DFT results

compound	symmetry	system	method	result
Sc2Rh3In	P-3m1, no. 164	-	PBEsol	formation energy -0.89 eV/atom
lithium tungstate	P212121, no. 19	window: 700 1400	r2SCAN	strongest Raman line between 700 and 1400 cm⁻¹ 857 cm⁻¹; scattering efficiency of the strongest Raman line between 700 and 1400 cm⁻¹ 484.5 10⁻⁹ per cm and steradian; scattering efficiency of all the Raman lines between 700 and 1400 cm⁻¹, longitudinal ones aside 822.4 10⁻⁹ per cm and steradian; share of the strongest Raman line between 700 and 1400 cm⁻¹ in the spectrum's area 22 %; highest vibration at Γ, without the longitudinal shift 926 cm⁻¹
OsPdAs4	Pc, no. 7	-	r²SCAN+rVV10	magnetic moment 0.00 μB/atom
Zn2MoO4Br2	C2, no. 5	-	r²SCAN+D4	magnetic moment 0.00 μB/atom
Lu6MoSb2	P-62m, no. 189	-	r²SCAN+rVV10	formation energy -0.60 eV/atom
In2Se2S	I41md, no. 109	-	r2SCAN	theoretical band gap 1.86 eV
KIr2Sb2	I4/mmm	-	r²SCAN+rVV10	formation energy -0.32 eV/atom
double perovskite La2FeCrO6	R-3	-	r²SCAN+U	density-of-states mass of the electrons 9.22 mₑ; electrons' least distance to the next band, among the states near their edge 0.00 eV; electron mass in the lightest direction 4.41 mₑ; electron mass in the heaviest direction 4.42 mₑ; electrons' distance to the next band at their edge 0.22 eV; density-of-states mass of the holes 6.21 mₑ
barium tellurite	P21/m, no. 11	-	r²SCAN+rVV10	change of the mean refractive index with pressure 15.59 10⁻³ per GPa; largest stress-optic coefficient 24.46 per TPa; largest acousto-optic figure of merit for longitudinal sound 49.45 10⁻¹⁵ s³/kg; largest Brillouin figure n⁷p²/ρv 511 10⁻⁹ m² s/kg
Ti2InB2	P-6m2, no. 187	-	PBEsol	phonon-limited resistivity at 300 K along the best direction 10.98 μΩ cm; ratio of the highest to the lowest resistivity by direction 2.92; phonon-limited resistivity at 77 K by Ziman's formula 1.29 μΩ cm; rise of the phonon-limited resistivity with temperature at 300 K 0.42 % per K; Drude lifetime of the electrons at 300 K 27.2 fs; plasma energy in PBEsol 3.58 eV
D023 MgAg3	I4/mmm, no. 139	-	PBEsol	resistivity at 300 K 3.5 μΩ cm
CuScTe2	P63mc, no. 186	-	r2SCAN	electron effective mass 0.78 m_e
AuThN	P4/nmm	-	r2SCAN	spin polarisation of the current, negative for the minority spin 0.0 %
Al4ZrN5	R3m	-	PBEsol, Reuss's bound at 300 K	Reuss bulk modulus at 300 K by PBEsol 199.5 GPa
niobium dioxide bromide	P21/m, no. 11	-	r²SCAN+rVV10	magnetic moment 0.00 μB/atom
CuSi6P3	Imm2	-	r2SCAN	magnetic moment 0.00 μB/atom